First-principles data

We ran ωB97M-V//PBE0-D3(BJ) on the gas-phase reaction Co(MeCp)(chd) → Co(MeCp) + chd (chd: 1,3-cyclohexadiene) (remark: not checked against measurements; unsure, as CCSD(T) disagrees) and found that its bond strength as the dissociation enthalpy at T = 298 K is 227.9 kJ/mol, its ΔG_rxn at 298 K and 1 bar is 166 kJ/mol, its ΔG_rxn at 500 K and 1 bar is 122 kJ/mol and its ΔG_rxn at 700 K and 1 bar is 78 kJ/mol. We ran PBE0-D3(BJ)//ωB97X-D3(BJ) on gaseous ZrF4 (name: zirconium tetrafluoride) and found that its vertical ionization energy is 14.48 eV.